With r2SCAN shifted to the HSE06 gap, we obtain for Ba$_{2}$InIrO$_{6}$ (space group C2/m, no. 12) a theoretical onset above band gap of 0.02 eV, an onset of direct absorption at 10 per μm of 1.32 eV, a direct absorption at 589 nm of 0.085 per μm and an efficiency of an ideal solar cell 0.5 μm thick by direct absorption of 23.0 %.
With r2SCAN+rVV10 shifted to the HSE06 gap, we obtain for PbAm$_{3}$I$_{8}$ (space group P3m1, no. 156) a theoretical onset above band gap of 0.26 eV, an onset of direct absorption at 10 per μm of 1.86 eV, a direct absorption at 589 nm of 12 per μm and an efficiency of an ideal solar cell 0.5 μm thick by direct absorption of 24.0 %.
Calculations on FrTmHgSe$_{3}$ (space group Cmcm, no. 63) with r2SCAN+rVV10 shifted to the HSE06 gap (remark: 4f levels left out) yield a theoretical onset above band gap of 0.11 eV, an onset of direct absorption at 10 per μm of 3.44 eV, a direct absorption at 589 nm of 0.00 per μm and an efficiency of an ideal solar cell 0.5 μm thick by direct absorption of 15.1 %.
Calculations on AgCuAl2Te4 (space group I-42m) with r2SCAN+rVV10 shifted to the HSE06 gap yield a theoretical onset above band gap of 0.13 eV, an onset of direct absorption at 10 per μm of 2.61 eV, a direct absorption at 589 nm of 3.6 per μm and an efficiency of an ideal solar cell 0.5 μm thick by direct absorption of 27.0 %.